| Formula | Case | Method | Remark | Equilibrium defect charge at E_F − E_V = 0, referenced to the 4H-SiC valence band [e] | Stable charge state for E_F at the 4H-SiC conduction band minimum [e] |
|---|---|---|---|---|---|
| C dangling bond (backed by three Si) near the interface of nitrided SiO2 on 4H-SiC(11-20) | 0.8 Å into the 4H-SiC from interface 1 | TASK | one site in one model; shallow levels aren't counted | 0.00 | -1 |